## a C dangling bond (backed by three Si) near the interface of SiO2 on 4H-SiC(11-20), 0.9 Å into the 4H-SiC from interface 2
HSE06 hybrid DFT results
remark: one site in one model; this method failed its lab check
transition level above valence band of 4H-SiC (0/-1): 1.94 eV